Formula	System	Theory	Remark	Result
amorphous SiO₂ film surface with an areal OH density of 4.1/nm²	MoCl5 adsorbed on a full inhibitor layer of trimethoxy(propyl)silane (bound by Si(nPr)(OMe)3 + H* → SiC5H13O2* + CH4O; 2.8 per nm²), 1.45 nm² periodic slab model	transition-state theory on r2SCAN+rVV10	not checked against measurements; one patch of a glass that a learned potential made; the slab has a lower form; with estimated vibrations	log10 of the rate constant of molecular desorption in s⁻¹ (250 °C) 12.7
clean molybdenum (110) surface	bis(tert-butylimido)bis(dimethylamido)molybdenum adsorbed on a full inhibitor layer of butylphosphonic acid (bound by BuPO3H2 → PC4H10O3* + ½ H2; 5.9 per nm²), 1.54 nm² periodic slab model	transition-state theory on optB88-vdW//r2SCAN+rVV10	not checked against measurements; with estimated vibrations	log10 of the rate constant of molecular desorption in s⁻¹ (150 °C) 11.1; log10 of the rate constant of molecular desorption in s⁻¹ (250 °C) 12.8
amorphous HfO₂ film surface with an areal OH density of 6.7/nm²	tricarbonyl(trimethylenemethane)ruthenium adsorbed on a full inhibitor layer of acetylacetone (enol) (bound by Hacac + OH* → C5H7O2* + H2O; 3.3 per nm²), less one molecule per cell,, 1.19 nm² periodic slab model	transition-state theory on ωB97M-V//r2SCAN+rVV10	not checked against measurements; one patch of a glass that a learned potential made; with estimated vibrations	log10 of the rate constant of molecular desorption in s⁻¹ (150 °C) 12.0
clean copper (111) surface	H2 adsorbed on a full inhibitor layer of HCOOH (bound by HCOOH → CHO2* + ½ H2; 6.7 per nm²), 1.48 nm² periodic slab model	transition-state theory on optB88-vdW//r2SCAN+rVV10	r2SCAN+rVV10 missed its lab check on layers' densities and losses	log10 of the rate constant of molecular desorption in s⁻¹ (450 °C) 13.1
amorphous WO3 with 4.1 OH per nm² (a model of tungsten's native oxide)	H2 adsorbed on a full inhibitor layer of (dimethylamino)trimethylsilane (bound by SiMe3(NMe2) + H* → SiC3H9* + C2H7N; 2.7 per nm²), 1.46 nm² cell	transition-state theory on optB88-vdW//r2SCAN+rVV10	r2SCAN+rVV10 missed its lab check on layers' densities and losses; one patch of a glass that a learned potential made	log10 of the rate constant of molecular desorption in s⁻¹ (150 °C) 12.6; log10 of the rate constant of molecular desorption in s⁻¹ (250 °C) 12.7; log10 of the rate constant of molecular desorption in s⁻¹ (350 °C) 12.7; log10 of the rate constant of molecular desorption in s⁻¹ (450 °C) 12.7
amorphous Al₂O₃ film surface with an areal OH density of 7.2/nm²	bis(ethylbenzene)molybdenum adsorbed on a full inhibitor layer of acetylacetone (enol) (bound by Hacac + OH* → C5H7O2* + H2O; 3.6 per nm²), less one molecule per cell,, 1.11 nm² periodic slab model	transition-state theory on rev-vdW-DF2//r2SCAN+rVV10	not checked against measurements; crowded by its periodic images; one patch of a glass that a learned potential made; the slab has a lower form; with estimated vibrations	log10 of the rate constant of molecular desorption in s⁻¹ (150 °C) 12.1
amorphous Ta2O5 with 4.7 OH per nm²	tricarbonyl(trimethylenemethane)ruthenium adsorbed on a full inhibitor layer of ethanol (bound by EtOH + OH* → C2H5O* + H2O; 4.7 per nm²), 1.27 nm² cell	transition-state theory on HSE06-D3(BJ)//r2SCAN+rVV10	not checked against measurements; one patch of a glass that a learned potential made; the slab has a lower form; with estimated vibrations	log10 of the rate constant of molecular desorption in s⁻¹ (150 °C) 12.3
clean ruthenium (0001) surface	trichloro(cyclopentadienyl)hafnium adsorbed on a full inhibitor layer of acetic acid (bound by AcOH → C2H3O2* + ½ H2; 7.6 per nm²), 1.57 nm² periodic slab model	transition-state theory on optB88-vdW//r2SCAN+rVV10	not checked against measurements; with estimated vibrations	log10 of the rate constant of molecular desorption in s⁻¹ (150 °C) 12.4